DFT-HSE06 predicts that tetragonal Y2AgCu3 (space group P4mm) has a theoretical band gap of 0.00 eV.

OFR2 gives tetragonal YBiV2O8 (space group I-4m2) an enthalpy of mixing ΔH_mix from the I41/amd end members YVO4 and BiVO4 of 5.096 meV/atom.

DFT-HSE06 gives cubic TaNb6Zn (space group Pm-3) a K_0 of 179 GPa.

B3LYP predicts that tetragonal Zn3SSe2 (space group I-4m2) has a theoretical band gap of 2.93 eV.

DFT-PBEsol gives rhombohedral CsBrF2 (space group R-3m) a theoretical band gap of 3.07 eV.

PET-OMat-S (machine-learned potential) gives tetragonal Ba2Ag (space group I4/mcm) a second-order elastic constant C44 of 5.20 GPa, a VRH Poisson's ratio of 0.266, a v_L (polycrystal) of 2.168 km/s, a polycrystalline shear wave velocity of 1.224 km/s and a Debye characteristic temperature from elastic data of 114.5 K.

rVV10 gives monoclinic Zr3S3SeTe2 (space group Cm) (+1.5% equibiaxial strain in (001)) a lowest optical phonon frequency at Γ (imaginary shown as negative) of 32.04 cm-1.

DFT-r2SCAN predicts that trigonal HgZn5S3Se3 (space group P3m1) (remark: doubtful) has an orientation-averaged phonon thermal conductivity at 300 K of 3.222 W/m·K and a lattice thermal conductivity κ_L along c at 300 K of 1.197 W/m·K.

SevenNet-l3i5 (machine-learned potential) predicts that rhombohedral Pt2Cd2SSe3 (space group R3m) (remark: without LO-TO splitting) has a maximum zone-center phonon frequency (no LO-TO splitting) of 208 cm-1.

PET-MAD-S 1.6+D3(BJ) (machine-learned potential) predicts that tetragonal ordered In0.5Al0.5Sb (space group P-4m2) (-0.8% equibiaxial strain in (001)) has an E_strained − E_unstrained of 0.827 meV/atom and an average in-plane normal stress (+ tensile, − compressive) of -0.524 GPa.

r2SCAN+D3(BJ) predicts that ZrMoS4 (space group Pm) (+1.5% biaxial strain in the (001) plane) has a lattice parameter a of 5.997 Å, a b of 3.388 Å, a lattice parameter c of 6.265 Å, a calculated density of 4.330 g cm⁻³, an average nearest-neighbour interatomic distance of 2.458 Å and a shortest Mo–neighbor distance in the first coordination shell of 2.435 Å.

DFT-PBEsol predicts that tetragonal KHBr2 (space group I4/mcm) (remark: without LO-TO splitting) has a maximum zone-center phonon frequency (no LO-TO splitting) of 997 cm-1.

DFT (LDA) gives hexagonal ZrMoSi (space group P-62m) an enthalpy of formation of -0.69 eV atom⁻¹.

PET-OMat-S+D3(BJ) (machine-learned potential) gives rhombohedral MgVI4 (space group R-3m) (+3.6% [11-20] uniaxial strain) a lowest optical phonon frequency at Γ (imaginary shown as negative) of 13.95 cm-1.

DFT-PBEsol gives tetragonal SrPbCl4 (space group P4/mmm) (remark: without LO-TO splitting) a maximum zone-center phonon frequency (no LO-TO splitting) of 207 cm-1.

DFT-PBEsol predicts that monoclinic Ca3In6BiSb2 (space group C2/m) has a N(E) within ~0.4 eV of E_F of 0.434 states/eV per atom and an enthalpy of mixing ΔH_mix from the P4/mmm end members CaIn2Bi and CaIn2Sb of 0.566 meV/atom.